- rhombohedral In2Te3 [R-3c, rhombohedral], (0001) facet, film 10.0 angstroms in thickness: hybrid DFT (HSE06) theoretical energy gap 0.66 eV [experiment: bulk In2Te3 (defect zincblende, F-43m): band gap 1.12 eV]
- trigonal Ca2SnTe3 [P-3m1, trigonal], (11-20) facet, film 6.7 angstroms in thickness: DFT (LDA) electron affinity (EA) 4.05 eV
- tetragonal Ni8Te [I4/mmm, tetragonal]: PBEsol+DMFT largest long-lived d-shell local moment in the paramagnetic state 0.238 μ_B, largest unscreened (instantaneous) d-shell local moment 1.022 μ_B, ratio of the quasiparticle effective mass to the band mass 1.976
- rhombohedral CaLaPTe [R3m, rhombohedral], (11-20) facet, film 15.1 angstroms in thickness: DFT (PBEsol) IP 3.89 eV
- monoclinic ordered AlAs0.6Sb0.4 [Cm, monoclinic], substitutional tin on the antimony site (site 1 of 2), sublattice concentration 1/6: PET-MAD-S 1.6 (machine-learned potential) substitution energy E_sub 1.50 eV
- monoclinic W2Re2MoS6Se4 [Cm, monoclinic]: rev-vdW-DF2 V/N 18.9 A^3/atom
- hexagonal MgPt2Ga [P6_3/mmc, hexagonal], neutral vacancy on the gallium sublattice, 32 atoms/cell: r2SCAN+SOC density of states within about 0.4 eV of the Fermi energy 0.399 states/eV per atom
- tetragonal MgYPt2 [P4/mmm, tetragonal]: DFT (PBEsol) (remark: without LO-TO splitting) top zone-centre optical mode 330 cm⁻¹
- rhombohedral ordered In0.25Ga0.75P0.5As0.5 [R3m, rhombohedral], neutral gallium on the phosphorus site (site 3 of 4), 48-atom cell, chemical potentials of the pure elements: r2SCAN+D4 (remark: doubtful: it includes the strain energy of another functional's geometry) energy of formation 2.51 eV
- monoclinic TiCu9In2 [C2/m, monoclinic], neutral titanium on the indium site, 36 atoms/cell: DFT (r2SCAN) average nearest-neighbor outward relaxation at the defect site -0.055 angstrom, maximum atomic displacement in the host lattice 0.329 angstrom
- CoCu3Al6 [P3m1], Zn substituting for Al (site 6 of 6), 1 in 18: DFT (PBEsol) density of states within about 0.4 eV of the Fermi energy 0.213 states/eV per atom
- monoclinic ordered PbS0.25Se0.25Te0.5 [Cm, monoclinic], (010) facet, film 8.8 angstroms in thickness: DFT (PBEsol) γ_surf 0.32 J/m^2
- monoclinic Hf3Rh2PdGaAl2 [Cm, monoclinic], substitutional manganese on the rhodium site, sublattice concentration 1/6: DFT (PBEsol) substitution energy E_sub 1.64 eV
- MnPt5 [Cmmm]: DFT (PBEsol) net magnetic moment μ 0.74 μB/atom
- monoclinic LaAlO3 [C2/c, monoclinic]: SevenNet-l3i5 (machine-learned potential) heat of formation -3.24 eV per atom [experiment: LaAlO3 (perovskite, R-3c): formation enthalpy -1801.6 kJ/mol, or -3.7345 eV/atom (298 K)]
- rhombohedral Cd4La3GdPd8 [R-3m, rhombohedral]: DFT (r2SCAN) (remark: doubtful: it includes the strain energy of another functional's geometry) heat of formation -0.70 eV per atom
- trigonal ordered WSSe0.5Te0.5 [P3m1, trigonal], substitutional bismuth on the tellurium site (site 2 of 2), sublattice concentration 1/6: PET-OMat-S (machine-learned potential) (remark: doubtful: it includes the strain energy of another functional's geometry) substitution energy E_sub 1.11 eV
- cubic Ti3AuH3 [Pm-3n, cubic], substitutional gallium on the gold site, sublattice concentration 1/4: r2SCAN+SOC density of states within about 0.4 eV of the Fermi energy 0.508 states/eV per atom
- tetragonal BeZnGe2As4 [I-4, tetragonal], (100) facet, film 11.0 angstroms in thickness: r2SCAN+D3(BJ)-ATM γ_surf 1.20 J/m^2
- orthorhombic Ta4Pd [Fmmm, orthorhombic], (010) facet, film 9.0 angstroms in thickness: DFT (PBEsol) vacuum work function 4.70 eV
- rhombohedral In3Se [R-3m, rhombohedral], (11-20) facet, film 3.9 angstroms in thickness: DFT (r2SCAN) theoretical energy gap 0.00 eV
- CdI2-type HfSe2, substitutional sulfur on the selenium site, sublattice concentration 1/18: r2SCAN+D3(BJ) cell parameter a 3.744 angstrom, lattice constant c 6.199 angstrom, average distance from the dopant site to its 3 nearest neighbors 2.542 angstrom, per-atom volume change ΔV/V0 -0.561 %
- tetragonal CaMgY2 [P4/mmm, tetragonal], (110) facet, film 7.9 angstroms in thickness: HSE12s theoretical energy gap 0.00 eV
- rhombohedral ordered GaSe0.5S0.5 [R-3m, rhombohedral]: r2SCAN+D3(BJ) cell parameter a 3.679 angstrom, lattice constant c 47.27 angstrom
- pyrochlore In2Ge2O7: WC theoretical largest energy gap near the Fermi level 1.270 eV, theoretical gap between the highest occupied and lowest unoccupied levels 1.270 eV [experiment: In2Ge2O7 (C2/m): band gap 4.43 eV]
- rhombohedral Li5Tl2 [R-3m, rhombohedral], neutral vacancy on the lithium sublattice (site 1 of 3), 28-atom cell, Li-rich growth conditions: DFT (PBEsol) energy of formation 0.83 eV
- rock-salt ZnO [Fm-3m]: M06-SX theoretical energy gap 3.03 eV [experiment: ZnO (wurtzite, P63mc): band gap 3.37 eV (bulk)]
- trigonal Y2GeCl2 [P-3m1, trigonal]: rVV10 C44 15.12 GPa, Poisson's ratio νH in the Hill approximation 0.258
- tetragonal LaScPd6 [P4/mmm, tetragonal], substitutional indium on the palladium site (next to 8 Pd and 4 Sc), sublattice concentration 1/24: DFT (PBEsol) (remark: doubtful) substitution energy E_sub -1.00 eV
- triclinic Ti8C3N5 [P-1, triclinic], neutral nitrogen on the carbon site (site 2 of 2), 32 atoms/cell: DFT (r2SCAN) average nearest-neighbor outward relaxation at the defect site 0.008 angstrom, maximum atomic displacement in the host lattice 0.016 angstrom
- η-AuSn4 [Ccce, orthorhombic]: vdW-DF-C09 density of states within about 0.2 eV of the Fermi energy 0.443 states/eV per atom
- NbW4Mo [C2/m], (100) surface, 15.5 Å film: DFT (r2SCAN) γ_surf 3.65 J/m^2